Computed values

formula, symmetry, functional, result
PbZn4SiTeO10, #62, DFT-r2SCAN, electron DOS mass m_de 1.9 m_e; N_C (300 K) 6.4e+19 per cm³; splitting between the lowest and second-lowest conduction bands 0.00 eV; hole mass 4.2 m_e; m_dh* 4.7 m_e; VB effective density of states at 300 K 2.6e+20 per cm³
CsScH2As2O8, P21/c, DFT-r2SCAN, electron DOS mass m_de 0.56 m_e; N_C (300 K) 1e+19 per cm³; splitting between the lowest and second-lowest conduction bands 0.28 eV; hole mass 5.3 m_e; m_dh* 4.6 m_e; VB effective density of states at 300 K 2.5e+20 per cm³
NbWO5, #15, r2SCAN+U, electron DOS mass m_de 2.4 m_e; N_C (300 K) 9.4e+19 per cm³; E(next same-spin CB) − E(lowest CB) 0.24 eV; hole mass 5.2 m_e; m_dh* 13 m_e; VB effective density of states at 300 K 1.1e+21 per cm³
LiTl2MoCl6, #166, r2SCAN+U+rVV10, electron DOS mass m_de 2.1 m_e; N_C (300 K) 7.6e+19 per cm³; E(next same-spin CB) − E(lowest CB) 0.04 eV; hole mass 5.0 m_e; m_dh* 6.1 m_e; VB effective density of states at 300 K 3.8e+20 per cm³
AgInSiSe4, #82, r2SCAN+rVV10, electron DOS mass m_de 0.20 m_e; N_C (300 K) 2.2e+18 per cm³; splitting between the lowest and second-lowest conduction bands 0.92 eV; hole mass 1.4 m_e; m_dh* 3.9 m_e; VB effective density of states at 300 K 1.9e+20 per cm³
AsOCl, C2, r2SCAN+rVV10, electron DOS mass m_de 1.9 m_e; N_C (300 K) 6.4e+19 per cm³; splitting between the lowest and second-lowest conduction bands 0.85 eV; hole mass 1.4 m_e; m_dh* 1.6 m_e; VB effective density of states at 300 K 5e+19 per cm³
BaLu2Si3O10, #11, DFT-r2SCAN, electron DOS mass m_de 0.46 m_e; N_C (300 K) 7.7e+18 per cm³; splitting between the lowest and second-lowest conduction bands 0.58 eV; hole mass 8.9 m_e; m_dh* 8.2 m_e; VB effective density of states at 300 K 5.8e+20 per cm³
montroydite (HgO), #62, r2SCAN+rVV10, electron DOS mass m_de 2.6 m_e; N_C (300 K) 1.1e+20 per cm³; splitting between the lowest and second-lowest conduction bands 1.38 eV; hole mass 1.3 m_e; m_dh* 5.0 m_e; VB effective density of states at 300 K 2.8e+20 per cm³
Bi2(SO4)3, #167, DFT-r2SCAN, electron DOS mass m_de 0.70 m_e; N_C (300 K) 1.5e+19 per cm³; splitting between the lowest and second-lowest conduction bands 0.35 eV; hole mass 1.6 m_e; m_dh* 1.6 m_e; VB effective density of states at 300 K 5e+19 per cm³
Ba5SiBi2, Pnma, r2SCAN+rVV10, electron DOS mass m_de 1.5 m_e; N_C (300 K) 4.7e+19 per cm³; splitting between the lowest and second-lowest conduction bands 0.00 eV; hole mass 1.2 m_e; m_dh* 2.1 m_e; VB effective density of states at 300 K 7.9e+19 per cm³
LiZn2F5, Cmcm, DFT-r2SCAN, electron DOS mass m_de 0.55 m_e; N_C (300 K) 1e+19 per cm³; splitting between the lowest and second-lowest conduction bands 1.34 eV; hole mass 3.2 m_e; m_dh* 7.2 m_e; VB effective density of states at 300 K 4.9e+20 per cm³
V2O5, #55, DFT-r2SCAN, electron DOS mass m_de 1.4 m_e; N_C (300 K) 4.3e+19 per cm³; splitting between the lowest and second-lowest conduction bands 0.21 eV; hole mass 2.6 m_e; m_dh* 3.7 m_e; VB effective density of states at 300 K 1.8e+20 per cm³